At the DFT (PBEsol) level, GaAlO3 in R-3 shows an atomic volume of 9.1 Å3/atom.
According to EAM (force field), Co2AgAl in P3m1 (+2% [1-100] uniaxial strain) has a frequency of the lowest Γ-point optical mode (negative values denote imaginary frequencies) of 70.71 cm-1.
According to r2SCAN meta-GGA, Mg3Zn5S5Te3 in P3m1 has a calculated lowest direct band-gap energy E_dir of 0.881 eV.
At the EV93 level, Cd3ZnSe3Te in Pm (-2.4% biaxial strain in the (010) plane, other dimensions held) shows a calculated lowest direct band-gap energy E_dir of 1.477 eV.
According to DFT (PBEsol), Zr2WV3 in R-3m (remark: without LO-TO splitting) has a maximum zone-center phonon frequency (no LO-TO splitting) of 305 cm-1.
At the HSE06 hybrid DFT level, La2Y3Ta2O12 in C2/m (remark: doubtful: a missing or small moment may come from starting with too little spin, or none) shows a calculated Eg of 0.00 eV.
At the DFT-LDA level, CaAlYZn in P4mm shows a formation enthalpy of -0.33 eV/atom.
According to evGW0@r2SCAN, Pb3CaTe4 in Cmmm has a calculated Eg of 1.29 eV.
According to TM, CaAg2Ga3 in P6/mmm (constrained to the CaPd2Ga3 lattice) has a density of states within about 0.2 eV of the Fermi energy of 0.234 states/eV per atom.
At the DD-r2SCANH level, CsRhSe2 in R-3m shows a calculated Eg of 1.55 eV.
According to r2SCAN+D3(BJ), FrK4Br5 in Immm has an electron effective mass m* of 0.38 m0.
At the r2SCAN meta-GGA level, ordered Zr0.25Ti0.75C in Pmmm shows an atomic volume of 10.9 Å3/atom.
At the HSE06 hybrid DFT level, HfTa2W3 in P-3m1 (remark: doubtful: it includes the strain energy of another functional's geometry) shows a formation enthalpy of 0.09 eV/atom.
According to r2SCAN meta-GGA, Cd3Hg2ZnS6 in P3m1 has a formation enthalpy of -0.63 eV/atom.
According to vdW-DF-C09, I2Br in C2 (+3% [010] uniaxial strain) has an atomic volume of 36.6 Å3/atom.
At the r2SCAN meta-GGA level, ordered Nb0.2Ta0.8 in I4/mmm shows an ab-plane electron-phonon resistivity at 300 K of 16.55 uOhm cm, a 300 K lattice-scattering resistivity along c of 19.88 uOhm cm, an electron-phonon coupling parameter of 1.097 and an electronic mean free path at T = 300 K of 2.856 nm.
According to MACE-MPA-0 (machine-learned potential), LiInMn2Sn2 in Imma has a modulus of rigidity (Hill average) of 14.11 GPa, a modulus of elasticity (Hill average) of 37.96 GPa, a highest phonon frequency at q = 0 for the cell used in the calculation of 314.1 cm-1, a νH of 0.345, a longitudinal wave velocity of the polycrystalline aggregate of 3.086 km s⁻¹ and a transverse elastic wave velocity in the polycrystal of 1.500 km s⁻¹.
At the DFT (PBEsol) level, Na2SnGeCl6 in R3 (-1.5% [1-100] uniaxial strain) shows a frequency of the lowest Γ-point optical mode (negative values denote imaginary frequencies) of 46.45 cm-1, a direction-averaged optical dielectric constant of 3.634 and an orientationally averaged refractive index in the long-wavelength limit of 1.906.
According to AM05, Nb2Pt in I4/mcm (at 12 GPa) (remark: without LO-TO splitting) has a maximum zone-center phonon frequency (no LO-TO splitting) of 295 cm-1.
At the DFT (PBEsol) level, CsZnBiBr6 in P312 (remark: doubtful: two programs disagree under PBEsol) shows a directionally averaged hole effective mass (harmonic mean) of 5.806 m0.
According to mBJ, In2GaAlSb3As in P1 ((001)-plane biaxial strain: -2%) has a calculated Eg of 0.89 eV.
At the optB88-vdW level, Sc2Si in Cmcm shows a formation enthalpy of -0.61 eV/atom.
At the r2SCAN meta-GGA level, InAu2Sb in Pm (+1.5% [010] uniaxial strain) shows a density of states within about 0.2 eV of the Fermi energy of 0.384 states/eV per atom, an average Fermi velocity of 9.461 10⁵ m/s, an energy relative to the unstrained structure of 0.652 meV per atom and a longitudinal stress in uniaxial tension (+) or compression (−) of 0.434 GPa.
According to r2SCAN+SOC, L12 Fe3Ga in Pm-3m (+2% biaxial strain in the (001) plane) has a magnetic moment of 1.83 μB per atom.
At the DFT (PBEsol) level, Tl2SCl6 in Immm (on the lattice of K2SCl6) (remark: without LO-TO splitting) shows a maximum zone-center phonon frequency (no LO-TO splitting) of 343 cm-1.
At the MACE-MPA-0 (machine-learned potential) level, Hf2MoPd in P4/mmm shows an atomic volume of 18.2 Å3/atom.
According to r2SCAN meta-GGA, ordered GaP0.6Sb0.4 in R3m (constrained to the In5P3Sb2 lattice) has a ⟨dNN⟩ of 2.578 angstrom and a Ga-site bond length averaged over the 4 nearest neighbours of 2.673 angstrom.
As measured, AgGaS2 (I-42d) has a band gap of 2.73 eV (chalcopyrite, 300 K). At the HSE12s level, chalcopyrite AgGaS2 shows a calculated lowest direct band-gap energy E_dir of 2.434 eV.
According to DFT (PBEsol), Mg4SnZnO6 in P-3m1 (remark: doubtful) has a direction-averaged optical dielectric constant of 6.977 and an orientationally averaged refractive index in the long-wavelength limit of 2.641.
At the DD-RSH-CAM level, ScIn3O6 in R3 shows a calculated lowest direct band-gap energy E_dir of 4.918 eV.
According to SCAN, Ti2Ni in I4/mmm (constrained to the Ti2Au lattice) has a density of states within about 0.2 eV of the Fermi energy of 0.974 states/eV per atom and an average Fermi velocity of 3.081 10⁵ m/s.
According to B3PW91, PbBi2ZrO6 in R3 has a calculated Eg of 3.77 eV.